Computed values

## Ru3W2Ta4 in No. 164
DFT-PBEsol results
DOS near EF (about ±0.2 eV): 0.940 states/eV per atom
VRH shear modulus G: 100.6 GPa
polycrystalline Young's modulus (Hill): 268.4 GPa
C11: 411.6 GPa
C12: 200.2 GPa
C13: 200.4 GPa

## SnGe2C2 in No. 44
DFT-r2SCAN results
DOS near EF (about ±0.2 eV): 0.158 states/eV per atom

## Ga3PdSr in No. 107, fixed SrPdAl3 cell
AM05 results
DOS near EF (about ±0.2 eV): 0.432 states/eV per atom

## Co2MoW in No. 65, fixed TaMoCo2 cell
LAK results
DOS near EF (about ±0.2 eV): 0.645 states/eV per atom
average band velocity magnitude at EF: 4.531 10⁵ m/s
degree of spin polarisation around EF: -9.44 %
maximum site-projected spin moment: 1.862 μ_B

## Bi2GaIn in No. 115
DFT-PBEsol results
DOS near EF (about ±0.2 eV): 0.119 states/eV per atom

## Ti4AuZnC2 in P-6m2
MS2 results
remark: doubtful: the average over energy may be far from the value at the Fermi level itself, and can even change the other way
DOS near EF (about ±0.2 eV): 0.630 states/eV per atom

## PtTe5 in No. 65
optPBE-vdW results
DOS near EF (about ±0.2 eV): 0.305 states/eV per atom

## Li2PtIn in F-43m
DFT (LDA) results
DOS near EF (about ±0.2 eV): 0.345 states/eV per atom
average band velocity magnitude at EF: 8.957 10⁵ m/s

## Nb2Ti2CN3 in No. 44
HSE12+SOC results
DOS near EF (about ±0.2 eV): 0.298 states/eV per atom

## AuInAg2 in P4mm
r2SCAN-L results
DOS near EF (about ±0.2 eV): 0.332 states/eV per atom

## Zr3HfC2N2 in No. 47, fixed HfTi3C2N2 cell
DFT-HSE06 results
DOS near EF (about ±0.2 eV): 0.157 states/eV per atom

## In2Ir in No. 140
LDA (VWN) results
DOS near EF (about ±0.2 eV): 0.489 states/eV per atom

## Ru2SrS4O2 in No. 5, biaxially strained by +1% in the (001) plane
AM05 results
DOS near EF (about ±0.2 eV): 0.488 states/eV per atom

## Mo2SSe2Te in P3m1
rMS-RPBEl results
DOS near EF (about ±0.2 eV): 0.398 states/eV per atom

## BaAg2Sn2 in I4/mmm, +1.5% biaxial strain in the (100) plane
DFT-PBEsol results
DOS near EF (about ±0.2 eV): 0.373 states/eV per atom
total energy per atom referenced to zero strain: 4.207 meV/atom
avg. in-plane stress (+ = tension): 1.683 GPa

## Al4FeMn3 in No. 123, biaxially strained by -1.5% in the (110) plane
DFT-PBEsol results
DOS near EF (about ±0.2 eV): 0.738 states/eV per atom
degree of spin polarisation around EF: -61.34 %
maximum site-projected spin moment: 1.996 μ_B
total energy per atom referenced to zero strain: 5.572 meV/atom
avg. in-plane stress (+ = tension): -4.955 GPa

## AgBa2 in No. 38
DFT-r2SCAN results
DOS near EF (about ±0.2 eV): 0.869 states/eV per atom
average band velocity magnitude at EF: 3.487 10⁵ m/s
directionally averaged bare plasma frequency: 2.798 eV
mean ρ0 × λ over crystal directions: 27.45 10⁻¹⁶ Ω m²

## V5Ta in No. 65, fixed TaW5 cell
PBEsol+SOC results
DOS near EF (about ±0.2 eV): 1.978 states/eV per atom

## ReTa5 in No. 123
DFT-HSE06 results
DOS near EF (about ±0.2 eV): 0.662 states/eV per atom
VRH shear modulus G: 103.6 GPa
polycrystalline Young's modulus (Hill): 270.7 GPa
C11: 379.9 GPa
C12: 154.7 GPa
C13: 176.9 GPa

## In4AuSb5 in Imm2
DFT-r2SCAN results
DOS near EF (about ±0.2 eV): 0.459 states/eV per atom

## Ag4PdRh in No. 47
DFT-HSE06 results
DOS near EF (about ±0.2 eV): 0.291 states/eV per atom
degree of spin polarisation around EF: -30.83 %
maximum site-projected spin moment: 0.990 μ_B

## Mo2ZrSiC4 in No. 156, biaxially strained by -0.5% in the (10-10) plane
r2SCAN-L results
DOS near EF (about ±0.2 eV): 0.341 states/eV per atom

## Al6CuAg2 in No. 164
DFT-PBEsol results
DOS near EF (about ±0.2 eV): 0.275 states/eV per atom
VRH shear modulus G: 42.87 GPa
polycrystalline Young's modulus (Hill): 112.1 GPa
C11: 153.3 GPa
C12: 69.99 GPa
C13: 64.27 GPa

## TaHfTiGe6 in No. 3
r2SCAN+rVV10 results
DOS near EF (about ±0.2 eV): 0.285 states/eV per atom